compound	case	method	remark	ΔH_298K for the reaction [eV]
reaction Ru(CH2CHCHCH2)(PhEt)(g) + 4 CH3CH(CH3)OH(g) → Ru(s) + 4 CH3C(CH3)O(g) + 6 C2H4(g)	PhEt: ethylbenzene	CCSD(T) with measured sublimation enthalpies	-	3.62
reaction 1/2 [Al(N(CH3)2)3]2(g) + NiCp(NO)(g) → NiAl(s) + CpH(g) + 3 CH3NCH2(g) + 1/2 N2(g) + H2O(g)	-	ωB97M-V with measured sublimation enthalpies and rev-vdW-DF2's formation energy of the solid	this method missed its lab check	0.01
reaction Ru(CO)5(g) + 3/2 AlH(CH3)2(g) → RuAl(s) + 1/2 Al(CH3)3(g) + 5 CO(g) + 3/2 CH4(g)	-	CCSD(T) with measured sublimation enthalpies and rev-vdW-DF2's formation energy of the solid	-	-0.95
reaction 2 Ni(PF3)4(g) + 3 Al(C2H5)3(g) → Ni2Al3(s) + 8 PF3(g) + 9 C2H4(g) + 9/2 H2(g)	-	CCSD(T) with measured sublimation enthalpies and rev-vdW-DF2's formation energy of the solid	-	7.45